Calculated properties

## hexagonal ordered SrAgSb0.5P0.5 in P-6m2, hexagonal
r²SCAN+rVV10 results
root-mean-square displacement of phosphorus along the c axis at 298 K: 0.122 angstrom
u_rms of P perpendicular to c at 298 K: 0.091 angstrom

## monoclinic GaLaTe2 in P2_1/m, monoclinic
r²SCAN+rVV10 results
La rms displacement from equilibrium along a, ⟨u_a²⟩^(1/2), at 298 K: 0.092 angstrom
root mean square displacement (RMSD) of La along the crystallographic b axis at 298 K: 0.089 angstrom
root-mean-square displacement of lanthanum along the c axis at 298 K: 0.094 angstrom
Ga rms displacement from equilibrium along a, ⟨u_a²⟩^(1/2), at 298 K: 0.114 angstrom
root mean square displacement (RMSD) of Ga along the crystallographic b axis at 298 K: 0.129 angstrom
root-mean-square displacement of gallium along the c axis at 298 K: 0.216 angstrom

## hexagonal BCa3O3Sb in P6_3/mmc, hexagonal
r2SCAN results
root-mean-square displacement of oxygen along the c axis at 298 K: 0.105 angstrom
u_rms of O perpendicular to c at 298 K: 0.094 angstrom

## rhombohedral Cl18Nb6Tl2V in R-3, rhombohedral
r²SCAN+U results
root-mean-square displacement of thallium along the c axis at 298 K: 0.171 angstrom
u_rms of Tl perpendicular to c at 298 K: 0.239 angstrom
root-mean-square displacement of niobium along the c axis at 298 K: 0.083 angstrom
u_rms of Nb perpendicular to c at 298 K: 0.085 angstrom
root-mean-square displacement of vanadium along the c axis at 298 K: 0.094 angstrom
u_rms of V perpendicular to c at 298 K: 0.096 angstrom

## CmCl3 in P63/m
r2SCAN results
u_rms(Cm) ∥ c at 298 K: 0.087 angstrom
RMS atomic displacement of curium in a direction normal to [001] at 298 K: 0.101 angstrom
root-mean-square displacement of chlorine along the c axis at 298 K: 0.106 angstrom
u_rms of Cl perpendicular to c at 298 K: 0.109 angstrom

## orthorhombic OSY in Cmce, orthorhombic
r2SCAN results
Y rms displacement from equilibrium along a, ⟨u_a²⟩^(1/2), at 298 K: 0.073 angstrom
root mean square displacement (RMSD) of Y along the crystallographic b axis at 298 K: 0.068 angstrom
root-mean-square displacement of yttrium along the c axis at 298 K: 0.068 angstrom
O rms displacement from equilibrium along a, ⟨u_a²⟩^(1/2), at 298 K: 0.087 angstrom
root mean square displacement (RMSD) of O along the crystallographic b axis at 298 K: 0.072 angstrom
root-mean-square displacement of oxygen along the c axis at 298 K: 0.073 angstrom

## double perovskite MnO6Sr2U
r²SCAN+U results
U rms displacement from equilibrium along a, ⟨u_a²⟩^(1/2), at 298 K: 0.061 angstrom
root mean square displacement (RMSD) of U along the crystallographic b axis at 298 K: 0.061 angstrom
root-mean-square displacement of uranium along the c axis at 298 K: 0.061 angstrom
O rms displacement from equilibrium along a, ⟨u_a²⟩^(1/2), at 298 K: 0.096 angstrom
root mean square displacement (RMSD) of O along the crystallographic b axis at 298 K: 0.098 angstrom
root-mean-square displacement of oxygen along the c axis at 298 K: 0.097 angstrom

## hexagonal CaMgSn in P-62m, hexagonal
r2SCAN results
root-mean-square displacement of calcium along the c axis at 298 K: 0.102 angstrom
u_rms of Ca perpendicular to c at 298 K: 0.105 angstrom
root-mean-square displacement of magnesium along the c axis at 298 K: 0.115 angstrom
u_rms of Mg perpendicular to c at 298 K: 0.105 angstrom
root-mean-square displacement of tin along the c axis at 298 K: 0.091 angstrom
u_rms of Sn perpendicular to c at 298 K: 0.093 angstrom

## β-FeSe in P4/nmm
r²SCAN+rVV10 results
root-mean-square displacement of iron along the c axis at 298 K: 0.133 angstrom
u_rms of Fe perpendicular to c at 298 K: 0.100 angstrom
root-mean-square displacement of selenium along the c axis at 298 K: 0.112 angstrom
u_rms of Se perpendicular to c at 298 K: 0.112 angstrom

## rhombohedral MnS6Sc2Zr in R3, rhombohedral
r2SCAN results
root-mean-square displacement of manganese along the c axis at 298 K: 0.112 angstrom
u_rms of Mn perpendicular to c at 298 K: 0.106 angstrom
root-mean-square displacement of scandium along the c axis at 298 K: 0.090 angstrom
u_rms of Sc perpendicular to c at 298 K: 0.091 angstrom
root-mean-square displacement of zirconium along the c axis at 298 K: 0.085 angstrom
u_rms of Zr perpendicular to c at 298 K: 0.089 angstrom

## monoclinic F3O2Pd2 in C2/c, monoclinic
r2SCAN results
F rms displacement from equilibrium along a, ⟨u_a²⟩^(1/2), at 298 K: 0.103 angstrom
root mean square displacement (RMSD) of F along the crystallographic b axis at 298 K: 0.098 angstrom
root-mean-square displacement of fluorine along the c axis at 298 K: 0.102 angstrom

## monoclinic CoHfLa2O6 in P2_1/c, monoclinic
r²SCAN+U results
La rms displacement from equilibrium along a, ⟨u_a²⟩^(1/2), at 298 K: 0.075 angstrom
root mean square displacement (RMSD) of La along the crystallographic b axis at 298 K: 0.075 angstrom
root-mean-square displacement of lanthanum along the c axis at 298 K: 0.075 angstrom
Co rms displacement from equilibrium along a, ⟨u_a²⟩^(1/2), at 298 K: 0.069 angstrom
root mean square displacement (RMSD) of Co along the crystallographic b axis at 298 K: 0.070 angstrom
root-mean-square displacement of cobalt along the c axis at 298 K: 0.067 angstrom

## tetragonal HfPd4Sb4Ti2 in I-42m, tetragonal
r2SCAN results
root-mean-square displacement of antimony along the c axis at 298 K: 0.078 angstrom
u_rms of Sb perpendicular to c at 298 K: 0.079 angstrom

## MgCl2·2H2O in C2/m
r²SCAN+rVV10 results
H rms displacement from equilibrium along a, ⟨u_a²⟩^(1/2), at 298 K: 0.233 angstrom
root mean square displacement (RMSD) of H along the crystallographic b axis at 298 K: 0.175 angstrom
root-mean-square displacement of hydrogen along the c axis at 298 K: 0.231 angstrom
Cl rms displacement from equilibrium along a, ⟨u_a²⟩^(1/2), at 298 K: 0.129 angstrom
root mean square displacement (RMSD) of Cl along the crystallographic b axis at 298 K: 0.151 angstrom
root-mean-square displacement of chlorine along the c axis at 298 K: 0.125 angstrom

## tetragonal Bi2ClO4Y in P4/mmm, tetragonal
r2SCAN results
root-mean-square displacement of yttrium along the c axis at 298 K: 0.088 angstrom
u_rms of Y perpendicular to c at 298 K: 0.070 angstrom
root-mean-square displacement of bismuth along the c axis at 298 K: 0.077 angstrom
u_rms of Bi perpendicular to c at 298 K: 0.074 angstrom
root-mean-square displacement of oxygen along the c axis at 298 K: 0.095 angstrom
u_rms of O perpendicular to c at 298 K: 0.079 angstrom

## Nd2SiO4Se in Pbcm
r2SCAN results
Nd rms displacement from equilibrium along a, ⟨u_a²⟩^(1/2), at 298 K: 0.072 angstrom
root mean square displacement (RMSD) of Nd along the crystallographic b axis at 298 K: 0.074 angstrom
root-mean-square displacement of neodymium along the c axis at 298 K: 0.085 angstrom
Si rms displacement from equilibrium along a, ⟨u_a²⟩^(1/2), at 298 K: 0.059 angstrom
root mean square displacement (RMSD) of Si along the crystallographic b axis at 298 K: 0.065 angstrom
root-mean-square displacement of silicon along the c axis at 298 K: 0.063 angstrom